Calculations on MnZnGe (space group F-43m, cubic) (double counting: fixed, bands: pbesol, kelvin: 600) with PBEsol+DMFT at 600 K with a fixed double counting yield a proportion of states on the magnetic ions at the poorer edge of the DMFT band gap, defined as 0 if the gap is absent or set by a broad band of 0.00 % and an average long-lived magnetic moment of the Mn atoms from DMFT of 2.96 μB.